Calculated properties

At the DFT (PBEsol) level, the Sb_Te defect (site 4 of 5) in Cd5ZnSeTe5 in P3m1, #156 (1 in every 15 substituted) (remark: doubtful: the moment doesn't fit the electron count, so bands are partly filled on this k-mesh) shows a cell spin magnetic moment of 0.520 Bohr magnetons and a maximum atom-resolved spin moment of 0.076 Bohr magnetons.